Calculated properties

* monoclinic LaScH2I4 (No. 12): rVV10 (remark: doubtful) electron effective mass m* 1.93 m0
* HfSn4S2Se8 (P3m1), P substituting for S (site 2 of 2), 12.5% P: HSE06+D3(BJ) (remark: doubtful) calculated largest energy gap near the Fermi level 0.320 eV
* rhombohedral MgYLuNi9 (No. 160): DFT-HSE06 atomic volume 13.9 A^3/atom
* orthorhombic MoAlO4 (No. 65): CHGNet 0.3.0 (machine-learned potential) (remark: doubtful: it relaxed to a cell whose proportions differ from the given one's by over 8%) atomic volume 10.4 A^3/atom